{"compound": "BeLa3CrS7", "space_group": "P63", "method": "LDA+U+SOC", "remark": "not the ground state", "largest spin moment on one atom [μB]": 3.152, "largest orbital moment on one atom, in size [μB]": 0.020}
{"compound": "La4SbP2Se", "space_group": "P2/m", "system": "substitutional carbon on the phosphorus site (C_P) (site 1 of 2), 1 of 8 replaced", "method": "r2SCAN", "density of states within about 0.4 eV of the Fermi level [states/eV per atom]": 0.275}